| crystal | space group | system | method | remark | result | expt. |
|---|---|---|---|---|---|---|
| ZrTa2S2Se4 | P3m1, No. 156 | - | optB88-vdW | - | density of states within about 0.2 eV of the Fermi level 0.636 states/eV per atom | - |
| MgSc2Se2Te2 | C2, No. 5 | - | HSE03 | - | calculated band gap 2.0 eV | - |
| LaRu2GeSi | I4mm | - | LDA | doubtful: it includes the strain energy of another functional's geometry | formation energy -0.8 eV/atom | - |
| ordered TaSe0.25S2.75 | Pm, No. 6 | - | HSE06+D3(BJ) | - | calculated band gap 0.4 eV | - |
| V9Mo4 | R-3m, No. 166 | - | PBEsol | without LO-TO splitting | highest zone-center phonon frequency 403 cm-1 | - |
| FeN3O3Br | P6_3mc, No. 186 | - | r2SCAN+rVV10 | doubtful | mean electron effective mass 6.10 m_e | - |
| C10H8Br2Fe | P2_1, No. 4 | at 4 GPa | r2SCAN+D3(BJ) | - | longest distance from Br to its first shell of neighbours 1.868 Å; change in volume -16.73 % | - |
| Ni4GaSn2Sb | I4/mmm, No. 139 | - | HSE06 | - | calculated band gap 0.0 eV | - |
| AlB3P3As | Cm, No. 8 | - | HLE17 | - | hole mass (harmonic mean over directions) 0.385 m_e | - |
| CoCl2 | Fm-3m, No. 225 | - | r2SCAN+SOC | not the ground state | net magnetic moment 1.0 μB/atom | - |
| 8H-ZnS | P63mc | -1.2% biaxial strain in the (11-20) plane | r2SCAN | - | mean electron effective mass 0.20 m_e | unstrained ZnS (hexagonal (C6v)): electron mass 0.28 m_e (single crystal) |
| Nb3V | Cmcm, No. 63 | uniaxial [001] strain of -3% | r2SCAN | - | calculated band gap 0.0 eV | - |
| Sc3Zn4Si4 | Immm | - | r2SCAN | - | longest distance from Zn to its first shell of neighbours 2.883 Å | - |
| Mn4Ir3PtSn4 | P-43m | spins tetrahedral | r2SCAN | - | calculated band gap 0.0 eV | - |
| NaGaTe2 | P-4m2 | +0.5% biaxial strain in the (001) plane | PBE0 | - | calculated smallest direct gap 1.837 eV; median energy of the optical transitions 5.930 eV | - |
| LuCoIr4 | Cmmm, No. 65 | at 10 GPa | LDA | - | density of states within about 0.2 eV of the Fermi level 1.276 states/eV per atom | - |